Calculated properties

According to r2SCAN (Freysoldt), lone Zr in HfO2, 2 nm on 1.6 nm of SiO2 has a binding energy Eb of 0.000 eV, a log10 of the threshold voltage shift in mV of -0.627, a log10 of the gate leakage J_leak in A cm⁻² of -4.15 and a log10 of the random telegraph noise in µV of 1.88.